non-crystalline In–Ga–Zn oxide with [In]:[Ga]:[Zn] = 3:1:2, O atom (bonded to 2 In and 1 Zn; 3.77 Å from the defect) at an O vacancy (charge +2; the missing O was bonded to 1 In, 1 Ga and 2 Zn; nearest metals Zn at 2.0 Å, Zn at 2.3 Å, In at 2.6 Å, Ga at 2.6 Å and In at 3.3 Å)
functional: LAK on r²SCAN geometries
remark: such values missed their lab check; a learned potential made the glass
electric quadrupole coupling constant C_Q of the O-17 nucleus: 5.11 MHz